Crystal; Symmetry; Theory; Energy of formation [eV per atom]
ZrTiN2; P3m1; GGA-PBE; -1.70